Simulation summary

r2SCAN meta-GGA gives ZrAu4Al2 in No. 62 a states at the Fermi level of 0.36 per eV per atom.

r2SCAN meta-GGA gives La2Rh5Zn2In in No. 127 a mean Bader basin volume (La) of 19.4 Å³, a mean Bader basin volume (Rh) of 19.6 Å³, a mean Bader basin volume (Zn) of 11.7 Å³ and a mean Bader basin volume (In) of 17.9 Å³.

r2SCAN meta-GGA gives Pd2PoO4 in I41/a an electrons per atom (filled shells, Pd 4d) of 8.6, a band centre from the valence band top (filled shells, Pd 4d) of -2.86 eV, an electrons per atom (filled shells, Po 6p) of 1.7, a band centre from the valence band top (filled shells, Po 6p) of -6.09 eV, an electrons per atom (filled shells, O 2p) of 4.8 and a band centre from the valence band top (filled shells, O 2p) of -4.92 eV.

r2SCAN meta-GGA predicts that BaLaPt2As2 in P-3m1 has a nearest neighbours (Pt–As) of 2.51 Å, a nearest neighbours (La–Pt) of 3.23 Å and a nearest neighbours (Ba–As) of 3.46 Å.